Computed values

According to HSE06 on r²SCAN geometries, O-doped AlSb (F-43m, 5.4×10²⁰ cm⁻³, 3.12% of Sb sites substituted) (neutral dopants in periodic images, cell of undoped host at r2SCAN+rVV10, 3m, no SOC) (remark: not checked against measurements) has a calculated Eg (undoped host) of 1.739 eV.
According to TASK on r²SCAN geometries, Te-doped AlN (P63mc, 6.25% of N sites substituted, 3.0×10²¹ cm⁻³) (neutral dopants on a regular lattice, r2SCAN cell of the dopant-free crystal, SOC off) (remark: not checked against measurements) has a calculated Eg (undoped host) of 5.876 eV.
According to r²SCAN on r²SCAN+rVV10 geometries, 2H-WS2 (P63/mmc) with Te on 2.08% of the S sites (7.7×10²⁰ cm⁻³) (bulk layered crystal, periodic array of neutral dopants, at the undoped r2SCAN+rVV10 lattice, no spin-orbit coupling) (remark: not checked against measurements) has a calculated Eg (undoped host) of 1.149 eV and a calculated gap between occupied and unoccupied bands of the doped supercell at the sampled k-points of 1.080 eV.
At the r²SCAN level, Be-doped Si (Fd-3m, 7.7×10²⁰ cm⁻³, 1.56 at.% substitutional Be) (neutral dopants on a regular lattice, r2SCAN cell of the dopant-free crystal, SOC off) (remark: not checked against measurements) shows a calculated Eg (undoped host) of 0.779 eV.